DFT results

* amorphous 1:1:4 indium-gallium-zinc oxide, O atom (bonded to 1 In and 3 Zn; 2.75 Å from the defect) at an O vacancy holding one H (charge +1; as H on metal; the missing O was bonded to 1 In and 3 Zn; nearest metals Zn at 1.8 Å, Zn at 1.8 Å, Zn at 2.0 Å, In at 2.4 Å and Ga at 3.6 Å): r²SCAN (remark: such values missed their lab check; a learned potential made the glass) ¹⁷O quadrupole coupling C_Q (eQV_zz/h) 3.95 MHz, asymmetry parameter η of the electric field gradient tensor 0.45
* hydrogenated amorphous silicon carbonitride (SiCN:H) with 21% H (modelled as Si46N32C26H28), reaction Si-H + HBr → Si-Br + H2 of one molecule with one Si-H bond, at one 1.49 Å bond picked for a low product, with the attacked Si bonded to 1 H, 2 N and 1 C, and the leaving H to 1 Si: r²SCAN+rVV10 (remark: not checked against measurements; the glass is a bond-switching model; this glass's gap and easiest reactions may be those of defects) reactant complex energy with respect to the isolated molecule and the empty glass -0.10 eV
* Ge3≡Ge• dangling bond near the GeO<sub>2</sub>/Ge(111) interface, 1.0 Å into the Ge from interface 1, total charge 0, reaction: Ge• + H2 → Ge-H + H: RPBE (remark: one path at one site in one model; the released atom ends up bonded, not free; may include a change elsewhere in the stack; the reactants have a lower arrangement; not checked against measurements) E<sub>IS</sub> relative to neutral DB + H<sub>2</sub>(g) 0.72 eV
* Si-H/NH-terminated β-Si<sub>3</sub>N<sub>4</sub>(0001) at 6.0 and 6.0 nm⁻² respectively, etch step (*N)2(*NH)SiH + HF(g) + HF(g) → (*N)2(*NH)SiF + HF(g) + H2(g) (HF replacing H, with a second HF as the proton's relay), 1.50 nm² cell: r²SCAN+rVV10 (remark: not checked against measurements) energy change on co-adsorbing the two unreacted molecules (negative means bound) -1.05 eV, energy of the separated products relative to the separated reactants -1.62 eV, final-state energy relative to the separated reactants (products still adsorbed) -2.08 eV, energy change on desorption of both gaseous product molecules 0.45 eV